{"formula": "AlWCl8 (110)", "sg": "Cmcm, #63", "xc": "DFT (r2SCAN)", "surface energy per unit area [J m⁻²]": 0.03}
{"formula": "GePN3", "sg": "Cc, #9", "xc": "hybrid DFT (HSE06)", "formation energy per atom [eV atom⁻¹]": -0.21}
{"formula": "Mg3Te2Se", "sg": "Cc, #9", "xc": "r²SCANh", "total magnetic moment per atom [μB/atom]": 0.00}
{"formula": "SrN2", "sg": "I4/mmm, #139", "xc": "DFT (r2SCAN)", "calculated density [g cm⁻³]": 4.15, "signed distance to the hull of all other phases (positive above) [meV per atom]": -185, "cohesive energy per atom [eV atom⁻¹]": 4.45, "density of states at the Fermi level [per eV per atom]": 0.04}